Calculated properties

tetragonal Pd9 Sn1 Ti2 in P4/mmm by r²SCAN => wavelength (dip in reflectance) 450 nm, reflectance (dip in reflectance) 61 %